DFT results

compound, space group, case, theory, remark, formation energy [eV]
Al3InP4, #115, "neutral In monovacancy, 64-atom simulation cell, with respect to the elemental phases", DFT-r2SCAN, -, 4.50
Al3Mg3RhSi2, #157, "neutral Si antisite on the Mg site, 54-atom simulation cell, with respect to the elemental phases", TM, doubtful: it includes the strain energy of another functional's geometry, 0.85
BiHgPSr2, #11, "neutral Bi monovacancy, 30-atom simulation cell, with respect to the elemental phases", DFT-r2SCAN, -, 1.70
GaLiPtZr, #216, "neutral Zr monovacancy, 32-atom simulation cell, with respect to the elemental phases", OFR2, doubtful: the cell isn't fully relaxed, 1.84
Cd5Hg3Se6Te2, P1, "neutral Hg interstitial, 32-atom cell, from the pure elements", optB86b-vdW, doubtful: it includes the strain energy of another functional's geometry, 1.60
As2Ga6NP3, #1, "neutral As monovacancy (site 1 of 2), 24-atom simulation cell, with respect to the elemental phases", vdW-DF-cx, doubtful: it includes the strain energy of another functional's geometry, 1.84
orthorhombic NiSiTi, #62, "neutral Si antisite on the Ni site, 24-atom simulation cell, with respect to the elemental phases", MACE-MPA-0 (machine-learned potential), -, 1.00
AgAu3La2Sn4, #115, "neutral Ag antisite on the Sn site (site 2 of 3), 30-atom simulation cell, with respect to the elemental phases", r²SCAN+SOC, doubtful: it includes the strain energy of another functional's geometry, 0.13
AgBaSn, #129, "neutral Ag antisite on the Sn site, 24-atom simulation cell, with respect to the elemental phases", TM, doubtful: it includes the strain energy of another functional's geometry, 1.17
HfS2SnTe2, #156, "neutral Te monovacancy (site 2 of 4), 36-atom simulation cell, with respect to the elemental phases", HSE06+D3(BJ), doubtful: it includes the strain energy of another functional's geometry, 3.57
Ge2Si3Sn, #119, "neutral Si monovacancy (next to 2 Ge and 2 Si), 30-atom simulation cell, with respect to the elemental phases", DFT-r2SCAN, doubtful: a label or description may not fit the structure that was computed, 1.17
AlAs7Ga3In3, #1, "neutral As monovacancy (site 4 of 7), 28-atom simulation cell, with respect to the elemental phases", DFT-HSE06, doubtful: it includes the strain energy of another functional's geometry, 3.27
K2TeBr4I2, C2/m, "neutral I-on-Te antisite, 36-atom cell, from the pure elements", DFT-HSE06, doubtful: it includes the strain energy of another functional's geometry, 2.76
As2Cs2LiNa3, #6, "neutral Li monovacancy, 32-atom simulation cell, with respect to the elemental phases", DFT-PBEsol, -, 1.10
CoNi3Si4, #146, "neutral Si antisite on the Ni site, 32-atom simulation cell, with respect to the elemental phases", MACE-MPA-0 (machine-learned potential), -, 3.42
Cd4S5TeZn2, #156, "neutral Cd antisite on the Zn site (next to 4 S), 36-atom simulation cell, with respect to the elemental phases", OFR2, doubtful: it includes the strain energy of another functional's geometry, -0.07
CScSeY, #160, "neutral Xe in an interstitial position, 64-atom simulation cell, with respect to the elemental phases", DFT-r2SCAN, -, 9.28
Rb3S2Se2Ta, #42, "neutral Rb monovacancy (next to 4 S and 2 Se), 32-atom simulation cell, with respect to the elemental phases", DFT-HSE06, doubtful: it includes the strain energy of another functional's geometry, 3.91
AgGa6Sn, P4/mmm, "neutral Ga vacancy (next to 2 Ag, 8 Ga and 2 Sn), 32-atom cell, from the pure elements", vdW-DF2, doubtful: it includes the strain energy of another functional's geometry, -0.76
Ag3Ba2MgZn4, #115, "neutral Zn interstitial, 30-atom simulation cell, with respect to the elemental phases", DFT (LDA), doubtful: it includes the strain energy of another functional's geometry, 0.13
Ag3AlCu2, #156, "neutral Al antisite on the Cu site (site 2 of 2), 24-atom simulation cell, with respect to the elemental phases", PET-OMat-S (machine-learned potential), -, -0.83
β-cobaltous sulfate, -, "neutral Co antisite on the S site, 48-atom simulation cell, with respect to the elemental phases", DFT-r2SCAN, not the ground state, 4.27
Sr2CoNbO6, Fm-3m, "neutral Co-on-Nb antisite, 40-atom cell, from the pure elements", BLYP, doubtful: it includes the strain energy of another functional's geometry, 7.58
CuScY, #129, "neutral Cu monovacancy, 24-atom simulation cell, with respect to the elemental phases", r²SCAN+SOC, doubtful: it includes the strain energy of another functional's geometry, 1.25